formula; symmetry; theory; result
Rb2K3InPb8; #166; r2SCAN meta-GGA; "mean Bader basin volume (Rb) 32.1 Å³; mean Bader basin volume (K) 26.2 Å³; mean Bader basin volume (In) 31.9 Å³; mean Bader basin volume (Pb) 46.6 Å³"
Pd4Zn; #166; r2SCAN meta-GGA; "elastic constant (C11) 255 GPa; elastic constant (C12) 125 GPa; elastic constant (C13) 121 GPa; elastic constant (C33) 299 GPa; elastic constant (C44) 52.5 GPa; elastic constant (C14) -25.3 GPa"
Lu3AgO6; #2; r2SCAN meta-GGA; formation energy -2.93 eV per atom
WMoCr; #38; r2SCAN meta-GGA; "states at the Fermi level per eV per atom of its element (W 5d) 0.30; states at the Fermi level per eV per atom of its element (Mo 4d) 0.37; states at the Fermi level per eV per atom of its element (Cr 3d) 0.48"